First-principles data

Q: What does r2SCAN give for VPuKO₅ (#15)?
A: The conduction-band density-of-states effective mass is 3.4 m0, the effective density of states at the conduction band edge at room temperature is 1.6e+20 per cm³, the energy difference from the first conduction band to the next with the same spin is 0.16 eV, the opposite-spin CB edge relative to the overall CB minimum is 0.87 eV, the valence-band hole effective mass is 6.7 m0 and the DOS effective mass m*_DOS (holes) is 11 m0.

Q: What does r2SCAN+rVV10 give for C₁₅H₁₅Hf (#176)?
A: The conduction-band density-of-states effective mass is 3.4 m0, the effective density of states at the conduction band edge at room temperature is 1.6e+20 per cm³, the energy difference from the first conduction band to the next with the same spin is 0.00 eV, the opposite-spin CB edge relative to the overall CB minimum is 1.16 eV, the valence-band hole effective mass is 27 m0 and the DOS effective mass m*_DOS (holes) is 15 m0.

Task: estimate the r2SCAN+U+rVV10 result for TiIn₂Cl₅ (#8).
Answer: conduction-band density-of-states effective mass 3.8 m0, effective density of states at the conduction band edge at room temperature 1.8e+20 per cm³, energy difference from the first conduction band to the next with the same spin 0.20 eV, opposite-spin CB edge relative to the overall CB minimum 0.58 eV, valence-band hole effective mass 5.4 m0 and DOS effective mass m*_DOS (holes) 3.8 m0

Task: estimate the r2SCAN result for Al₂FeS₄ (#82).
Answer: conduction-band density-of-states effective mass 7.8 m0, effective density of states at the conduction band edge at room temperature 5.5e+20 per cm³, energy difference from the first conduction band to the next with the same spin 0.27 eV, valence-band hole effective mass 11 m0, DOS effective mass m*_DOS (holes) 13 m0 and effective density of states in the valence band at room temperature 1.2e+21 per cm³